{"formula": "monoclinic CrRb₂O₃", "sg": "C2/c", "xc": "DFT-HSE06", "phonon MFP at 50% of cumulative κ_L at room temperature from the HSE06 Boltzmann transport equation [nm]": 1.6, "relative contribution of four-phonon processes to the scattering of heat-carrying modes at room temperature, from the Boltzmann transport equation with HSE06 [%]": 22.2}
{"formula": "MnP-type RhSi", "xc": "DFT-r2SCAN", "TDDFT absorption depth at 30.4 nm [nm]": 18.5, "TDDFT absorption depth at 58.4 nm [nm]": 8.9, "R(30.4 nm) from TDDFT [%]": 0.85, "R(58.4 nm) from TDDFT [%]": 23.0}
{"formula": "orthorhombic GaPtNaO₄", "sg": "Imma", "xc": "DFT-r2SCAN", "r2SCAN-calculated ε_inf": 5.27}
{"formula": "tetragonal Mn₄Y₃LaSi₄", "sg": "P4mm", "xc": "DFT-r2SCAN", "K_0 [GPa]": 79}